Calculated properties

At the r2SCAN+rVV10 level, a Re-on-Sn substitution in romarchite (stannous oxide) (remark: this charge state isn't settled) shows a Q_Bader(Re), q = +1 of 1.49 e.

At the rev-vdW-DF2 level, the reaction CH3C(O)2CHC(CH2)O* → CH3C(O)2CHC(CH)O* + H* on Mo(110) (remark: this method missed its lab check) shows a reaction barrier measured from the adsorbed reactant of 0.72 eV.

According to r2SCAN+rVV10, tetragonal (P42/nmc) Hf0.5Zr0.5O2 with Ce on 6.25% of the cation sites (clamped to the polar phase's (001) plane at 0% biaxial strain, in its own lowest orientation, one quasi-random Hf15Zr15Ce2O64 cell) has a crystallographic density of 8.177 g/cc and an effective polar phonon frequency of 168 cm^-1.

At the r2SCAN+rVV10 level, Ge-substituted Pca2₁ Hf₀.₅Zr₀.₅O₂, 9.38% of cation sites (zero stress, single Zr₁₅Hf₁₄Ge₃O₆₄ SQS, homogeneous polarization switching via the tetragonal phase) (remark: this method missed its lab check; real films switch at far lower fields) shows an intrinsic coercive field from the maximum slope of the switching path, forward of 10.5 MV/cm and an intrinsic coercive field from max. dE/dP along the path, backward switching of 7.3 MV/cm.

According to DFT-HSE06, a near-interface Si dangling bond with three Si back-bonds at Al₂O₃/Si(001) (0.5 Å into the Si from interface 2, the lower (001) face of Si against Al2O3, total charge 0, reaction: Si• + H2 → Si-H + H) (remark: one path at one site in one model; the released atom ends up bonded, not free; this method missed its lab check) has a ΔE‡ (forward) of 1.02 eV, a barrier height for the reverse reaction of 1.00 eV and a reaction energy, ΔE of 0.01 eV.

At the DFT-r2SCAN level, an O atom (bonded to 2 In and 1 Zn; 3.76 Å from the defect) at an O vacancy (charge +2; the missing O was bonded to 1 In, 1 Ga and 1 Zn; nearest metals Zn at 1.7 Å, In at 2.3 Å, Ga at 2.3 Å, Ga at 3.3 Å and Zn at 3.5 Å) in InGaZnO₄ in a low-density amorphous state at 4.75 g/cm³ (remark: such values missed their lab check; a learned potential made the glass) shows an electric quadrupole coupling constant C_Q of the O-17 nucleus of 5.65 MHz and an asymmetry η_Q of the quadrupole coupling tensor of 0.37.

At the ωB97M-V/SMD//B3LYP-D4 level, the third transition state in the aqueous cleavage of the Si-N bond of Si(NH2)3-N(CH3)2 (a cluster model of SiCN) by acid hydrolysis with H3O⁺ (3 further explicit waters, etchant at 1 mol/L, associative path; at this point: Si-N breaks and H transfer) shows a WBI(Si–N_leaving) of 0.07, an IAO-derived charge of the silicon center of 1.82 e and a partial charge on the leaving nitrogen from intrinsic atomic orbital analysis of -0.52 e.

According to DFT-r2SCAN, a C dangling bond on a top-layer C_Si antisite back-bonded to three C atoms near the polar-face SiO₂/4H-SiC interface (model 4) (0.9 Å into the 4H-SiC from interface 1, the Si face, (0001), of 4H-SiC against SiO2, total charge 0, reaction: C-H + HF → C-F + H2) (remark: one path at one site in one model; an end point may not be fully relaxed; not checked against measurements) has a reaction energy, ΔE of 0.98 eV.

At the DFT-r2SCAN level, Pbca ZrO₂ doped with 6.25% Si on the cation sublattice plus 3.12% uncompensated vacancies on the O sublattice (zero stress, one Zr₃₀Si₂O₆₂ special quasirandom structure (SQS)) (remark: not checked against measurements) shows a smallest of the three pseudocubic lattice parameters of 5.026 Å, an intermediate pseudo-cubic cell parameter of 5.103 Å and a long-axis lattice parameter of the pseudocubic cell of 5.246 Å.

According to PBE0-D3(BJ)//ωB97X-D3(BJ), the gas-phase dissociation BH2Me → BH2 + CH3 (remark: not checked against measurements) has a BDE(0 K) of 4.42 eV.

At the RPBE at r2SCAN's lattice level, a C_O-C_O pair in sapphire (Al₂O₃) (C1 geometry, q = -1) shows a carbon–carbon bond distance in the defect centre of 1.604 Å.

According to ωB97M-V/SMD//B3LYP-D4 with 12 explicit outer waters plus a DLPNO-CCSD(T) correction found without them, the reaction [CdCl₂(H₂O)₄](aq) ⇌ [CdCl₂(OH)(H₂O)₂]⁻(aq) + H₂O + H⁺(aq) (remark: the same calculation in ωB97M-V/SMD missed its lab check; the method's mean absolute error on like measurements is 1.9 log units) has a pK_a at 25 °C of 9.0.

At the DFT-PBEsol level, O-deficient orthorhombic Pca2_1 ZrO₂ with uncompensated vacancies on 1.56% of the O sites (fully relaxed (zero stress), Zr₃₂O₆₃ supercell, single ferroelectric domain, Voigt axes 1 ∥ long lattice vector and 3 ∥ P counted from fluorite) (remark: not checked against measurements) shows an elastic constant C11 of 365 GPa, an elastic constant C22 of 367 GPa, an elastic constant C33 of 345 GPa, an elastic constant C23 of 121 GPa, an elastic constant C13 of 112 GPa and an elastic constant C12 of 147 GPa.

According to binary-encounter-Bethe (BEB) theory on Hartree-Fock orbitals with an ωB97M-V threshold, gaseous Mo(dmae)2 (name: bis(2-dimethylaminoethoxo)molybdenum) (remark: not checked against measurements; Hartree-Fock's electronic state may differ from DFT's; a ground state's spin is unsure) has an electron-impact TICS at 50 eV of 31.2 Å², an electron-impact TICS at 70 eV of 33.6 Å², an electron-impact TICS at 100 eV of 33.3 Å², an electron-impact TICS at 200 eV of 27.0 Å², an electron-impact TICS at 500 eV of 16.1 Å² and an electron-impact TICS at 1000 eV of 9.82 Å².

At the r2SCAN ΔSCF level, Ga_N in wurtzite GaN [P6₃mc] (charge +4, atom: Ga with 4 N at 2.12 to 2.70 Å and 3 Ga at 2.43 to 2.52 Å, part of the defect) (remark: such values missed their lab check, which had only other elements) shows a Ga 2p BE shift vs. pristine crystal of 2.99 eV, an initial-state term of ΔE_B(Ga 2p) (defective minus perfect crystal) of 3.54 eV and a final-state relaxation contribution to the Ga 2p BE shift from the perfect-lattice value of -0.55 eV.

According to r2SCAN with semicore states, an O atom (bonded to 4 In at 2.05 to 2.62 Å) in amorphous In-Ga-Zn oxide (In:Ga:Zn = 10:1:1) (defect-free, quenched sample 3) (remark: such values missed their lab check; a learned potential made the glass) has an electric quadrupole coupling constant C_Q of the O-17 nucleus of 3.87 MHz.

At the PBE0-D3(BJ)/SMD//B3LYP-D4 with no outer waters level, the aqueous conversion of [Fe(SO3)(H2O)5]⁺ (octahedral, sextet, ligand bound by 1 O) to [Fe(HSO3)(OH)(H2O)4]⁺ (octahedral, sextet, ligand bound by 1 O, protonated at O) (balanced by liquid water; ligand, in any protonation state: sulfite) (remark: not checked against measurements) shows a ΔG⦵ at 25 °C of 9.5 kJ mol⁻¹.

At the RPBE//rev-vdW-DF2 level, the dissociative step AlF → Al + F with all species adsorbed on Al/Ir-terminated IrAl(110) (remark: this method puts whole depositions too far uphill) shows a reaction energy relative to isolated adsorbed species, without coadsorbate interactions of 1.74 eV.

At the HSE06 on r2SCAN+rVV10 geometries level, iron-doped Hf₀.₅Zr₀.₅O₂, antipolar orthorhombic phase (Pbca), 12.5% of cation sites doped, 3.12% of oxygen sites vacant as compensation (zero stress, one Hf₁₄Zr₁₄Fe₄O₆₂ special quasirandom structure (SQS)) (remark: not checked against measurements) shows a total energy relative to the ferroelectric orthorhombic phase (Pca21) of 11.8 meV per formula unit.

At the DFT-HSE06 level, Siᵢ in ζ-Nb₂O₅ (remark: a lower state may be missing; the host's gap is unsure; this method missed its lab check) shows a (+4/+3) defect level above the top of the valence band of 3.31 eV and a (+4/+3) defect level below the bottom of the conduction band of 0.86 eV.

According to optB86b-vdW, a 4-layer stack of InSe in AbbA BccB CaaC BccB stacking (sites lettered from the bottom, anions in capitals) (remark: not checked against measurements) has an atom-averaged electrostatic potential of layer 2 minus that of layer 1 (counting from the bottom) of 10.2 mV, an atom-averaged electrostatic potential of layer 3 minus that of layer 2 (counting from the bottom) of -9.4 mV and an atom-averaged electrostatic potential of layer 4 minus that of layer 3 (counting from the bottom) of -8.2 mV.

According to ωB97M-V//ωB97X-D3(BJ), the homogeneous gas reaction in which TaBr₅ and SiH₂Cl₂ swap ligands to yield TaBr₄Cl and SiH₂BrCl has an Eckart tunneling correction factor for the highest transition state at 100 °C of 1, an Eckart tunneling correction factor for the highest transition state at 200 °C of 1, an Eckart tunneling correction factor for the highest transition state at 300 °C of 1 and an Eckart tunneling correction factor for the highest transition state at 400 °C of 1.

At the rev-vdW-DF2 level, the elementary step CHCHCHCO* + * → CHCHCH* + CO* on Rh(211) (remark: this method missed its lab check) shows a reaction barrier measured from the adsorbed reactant of 0.58 eV.

At the HSE06 + Boltzmann transport with a constant relaxation time level, LaIrGe [I4₁md] (at the r2SCAN equilibrium geometry) (remark: the same calculation in r2SCAN missed its lab check on Hall coefficients for a constant mean free path) shows an ordinary Hall effect (OHE) coefficient in a weak a-axis magnetic field at 295 K (negative for electrons) of 5.61 ×10⁻¹⁰ m³/C, an ordinary Hall coefficient R_0 in the low-field limit (T = 295 K, H ∥ c, negative for electrons) of -2.48 ×10⁻¹⁰ m³/C and an ordinary ⟨R_H⟩ (295 K, B → 0, orientation average) of 2.92 ×10⁻¹⁰ m³/C.

According to PBEsol ΔSCF on r2SCAN+rVV10 geometries, a surface Zr atom (bonded to 6 O, and to Cl of the adsorbate; 1.6 Å below the adsorbate-free surface's top heavy atom) beside reacted Cl2 (split into Cl (on Zr) and ClHO (with OH from the slab, on Zr)) on hydroxylated m-ZrO₂(-111) at a bridging OH coverage of 4.5 nm⁻² (at a coverage of 0.75/nm²) (remark: its lab check passed, but had no case like this; its calibration, in a metal, may not carry over; other products may be lower; less sure for a transition metal in a compound) has a Zr 3d5/2 binding energy (referenced to the vacuum level of the adsorbate-free surface, calibrated to one measured line) of 185.50 eV.

At the LDA + Landauer transport level, substitutional Co on Si sites at the (011) twin boundary in C54 TiSi₂ (0.88 solute atoms per nm², axes named a < b < c) (remark: the same calculation in r2SCAN missed its lab check on pure metals' clean boundaries; what a magnetic solute adds depends strongly on the functional; the functionals differ on the solute's moment; may not be converged; its magnetic state is unsure) shows a RA_↑ of 2.30 fΩ m² and a spin-down areal resistance of 2.30 fΩ m².

According to r2SCAN+rVV10, the perovskite compound SrSnO₃ (epitaxial (001) film, in-plane biaxial strain of +2%, orthorhombic Pnma, pseudocubic cell with a ≤ b) (remark: this method missed its lab check; r2SCAN+rVV10 missed a lab check of how strain shifts anatase's soft mode) has an a-axis soft-mode frequency of 139 cm^-1, a wavenumber of the soft transverse optical phonon polarised along b of 139 cm^-1, a frequency of the soft mode polarized along c of 138 cm^-1, a soft-mode fraction of the ionic dielectric constant along a of 0.22, a soft-mode dielectric strength normalised to the sum over all polar phonons (E ∥ b) of 0.22 and a soft-mode fraction of the ionic dielectric constant along c of 0.39.

According to DD-r2SCAN, V_Al in wurtzite AlN [P6₃mc] (net magnetization 1 μB (q = -2), 0 μB (q = -3), metastable geometry for q = -2) (remark: such barriers missed their lab check, and real ones can be far lower) has a classical e⁻ capture barrier (CCD curve crossing, q_initial = -2) of 1.60 eV, a Marcus barrier for electron capture in charge state -2 of 1.69 eV and an E_b (Marcus), hole capture, q = -3 of 1.87 eV.

According to DFT-HSE06, Snᵢ in beta-SiC (in the most stable geometry along its diffusion pathway) (remark: a rival form or path lies close; not checked against measurements) has a relaxation volume (charge state +4, electron reservoir at the VBM) of 19.0 Å3 and a relaxation volume of the defect with charge +4, electron chemical potential at the CBM of 17.4 Å3.

According to CCSD(T)//ωB97X-D3(BJ), gas-phase SnH₂(CF₃) fragmenting into SnH(CF₃) and atomic hydrogen (remark: not checked against measurements) has a BDE(0 K) of 1.86 eV.

At the r2SCAN+rVV10 level, a free-standing (100) slab of tetragonal (P42/nmc) HfO₂ with 8 cation layers (orientation referred to a 3.6 Å × 3.6 Å × 5.2 Å cell, in-plane strain ε_xx = ε_yy = +1.5%, uncovered faces) (remark: this method missed its lab check; the film left that phase as it relaxed, and what it became depends on the search) shows a Δd_1,2/d_bulk (cation layers counted from the surface, average of both surfaces) of -36.9 %, a Δd_2,3/d_bulk (cation layers counted from the surface, average of both surfaces) of 41.0 %, a Δd_3,4/d_bulk (cation layers counted from the surface, average of both surfaces) of -29.1 % and a Δd_4,5/d_bulk (cation layers counted from the surface, average of both surfaces) of 35.7 %.

According to rev-vdW-DF2//r2SCAN+rVV10, the reaction MoO2Br2 → MoO2Br* + Br* on bare Cu(111) (0.88 nm² cell) (remark: r2SCAN+rVV10 missed its lab check on barriers; a structure isn't fully relaxed; an unconfirmed saddle) has an E_TS − E(separated reactants) of -1.13 eV.